{"formula": "tetragonal zirconium silicon telluride", "sg": "P4/nmm", "xc": "r²SCAN+rVV10", "total magnetic moment per atom [μ_B/atom]": 0.00}
{"formula": "AuCu3-type TmTl3", "xc": "r2SCAN", "remark": "4f moments left out", "total magnetic moment per atom [μ_B/atom]": 0.00}
{"formula": "cubic Li2PdSn", "sg": "F-43m", "xc": "r2SCAN", "total magnetic moment per atom [μ_B/atom]": 0.00}
{"formula": "K2LiCuF6", "sg": "Fm-3m", "xc": "r2SCAN", "total magnetic moment per atom [μ_B/atom]": 0.00}
{"formula": "tetragonal BaAgAuSb2", "sg": "P4/nmm", "xc": "r2SCAN", "total magnetic moment per atom [μ_B/atom]": 0.00}
{"formula": "monoclinic Na4CuAgSb2", "sg": "C2/m", "xc": "r²SCAN+rVV10", "total magnetic moment per atom [μ_B/atom]": 0.00}
{"formula": "tetragonal LaB2C2", "sg": "P4/mbm", "xc": "r2SCAN", "total magnetic moment per atom [μ_B/atom]": 0.00}
{"formula": "tetragonal Zr2RuH", "sg": "I4/mcm", "xc": "PBE", "total magnetic moment per atom [μ_B/atom]": 0.00}
{"formula": "NiAs-type cobalt monoantimonide", "xc": "PBEsol", "total magnetic moment per atom [μ_B/atom]": 0.00}
{"formula": "orthorhombic vanadyl arsenate", "sg": "Pnma", "xc": "r2SCAN", "total magnetic moment per atom [μ_B/atom]": 0.00}
{"formula": "Cs2SnH2F4", "sg": "C2/m", "xc": "r²SCAN+rVV10", "total magnetic moment per atom [μ_B/atom]": 0.00}
{"formula": "monoclinic HgZn(CN)2I", "sg": "Cm", "xc": "r²SCAN+rVV10", "total magnetic moment per atom [μ_B/atom]": 0.00}
{"formula": "ScTiGe", "sg": "P4/nmm", "xc": "r2SCAN", "remark": "the magnetic order is undecided", "total magnetic moment per atom [μ_B/atom]": 0.00}
{"formula": "NaInO2", "sg": "P63/mmc", "xc": "r2SCAN", "total magnetic moment per atom [μ_B/atom]": 0.00}
{"formula": "orthorhombic Rb2PdPt2Te4", "sg": "Fmmm", "xc": "r²SCAN+rVV10", "total magnetic moment per atom [μ_B/atom]": 0.00}
{"formula": "cubic Ti2ReIn", "sg": "Fm-3m", "xc": "r2SCAN", "total magnetic moment per atom [μ_B/atom]": 0.00}
{"formula": "trigonal In2HfS5", "sg": "P-3m1", "xc": "r²SCAN+rVV10", "total magnetic moment per atom [μ_B/atom]": 0.00}
{"formula": "tetragonal BaCdTiSe4", "sg": "I-4", "xc": "r2SCAN", "total magnetic moment per atom [μ_B/atom]": 0.00}
{"formula": "tetragonal NbW2Al", "sg": "P42/mmc", "xc": "PBEsol", "total magnetic moment per atom [μ_B/atom]": 0.00}
{"formula": "monoclinic RbNH2SO3", "sg": "Cm", "xc": "r2SCAN", "total magnetic moment per atom [μ_B/atom]": 0.00}
{"formula": "orthorhombic Cu2AuPSe4", "sg": "Pmn21", "xc": "r2SCAN", "total magnetic moment per atom [μ_B/atom]": 0.00}
{"formula": "β-Li3TaO4", "sg": "C2/c", "xc": "r2SCAN", "total magnetic moment per atom [μ_B/atom]": 0.00}
{"formula": "monoclinic SrP2", "sg": "P21/m", "xc": "r²SCAN+rVV10", "total magnetic moment per atom [μ_B/atom]": 0.00}
{"formula": "tetragonal Zr2Sn", "sg": "P4/nmm", "xc": "PBE", "total magnetic moment per atom [μ_B/atom]": 0.00}
{"formula": "Pt2ZnGe2", "sg": "P-3m1", "xc": "r2SCAN", "total magnetic moment per atom [μ_B/atom]": 0.00}
{"formula": "Sr2CdN2", "sg": "I4/mmm", "xc": "r²SCAN+rVV10", "total magnetic moment per atom [μ_B/atom]": 0.00}
{"formula": "orthorhombic LaPdSi3", "sg": "Cmmm", "xc": "r²SCAN+rVV10", "total magnetic moment per atom [μ_B/atom]": 0.00}
{"formula": "trigonal K2PoF6", "sg": "P-31m", "xc": "r2SCAN", "total magnetic moment per atom [μ_B/atom]": 0.00}
{"formula": "rhombohedral Li4MgSb2", "sg": "R3m", "xc": "r2SCAN", "total magnetic moment per atom [μ_B/atom]": 0.00}
{"formula": "VRh", "sg": "Cmmm", "xc": "PBE", "total magnetic moment per atom [μ_B/atom]": 0.00}
{"formula": "monoclinic TlAu(SO4)2", "sg": "C2/m", "xc": "r²SCAN+rVV10", "total magnetic moment per atom [μ_B/atom]": 0.00}
{"formula": "orthorhombic CsAuS", "sg": "Cmcm", "xc": "HSE06", "total magnetic moment per atom [μ_B/atom]": 0.00}